Within rVV10, Zr4SnSe10 in C2/m is found to have a calculated energy gap of 0.0 eV. ordered MoSSe0.5Te0.5 in Cm was studied in r²SCAN+D3(BJ), where its volume equals 21 Å³/atom. Within r²SCAN, the (001) surface of KNO2 in P21/c (13.4 Å film) is found to have an E_vac − E_CBM of 2.6 eV. Within vdW-DF2, ordered Li2S0.5Se0.5 in P4/mmm (remark: doubtful: it includes the strain energy of another functional's geometry) is found to have a formation energy from the elements of -1.5 eV/atom. Al6P5Sb in C2 was studied in optB88-vdW, where its calculated max. energy gap near EF equals 1.300 eV and its calculated electronic gap between occupied and empty levels equals 1.300 eV. Within r²SCAN+SOC, phosphorus at the tellurium position in As2Sc3Te in P63/mmc (1 of 8 replaced) (remark: doubtful: it includes the strain energy of another functional's geometry) is found to have a substitutional energy of 0.0 eV. Within r²SCAN, BPd3 in Pnma is found to have an electronic DOS in a window of about ±0.4 eV centered on the Fermi energy of 0.353 states/eV per atom. Within rVV10, Cd substituting for Ga in UGa3 in Pm-3m (1 in 24) is found to have a substitutional energy of 0.8 eV.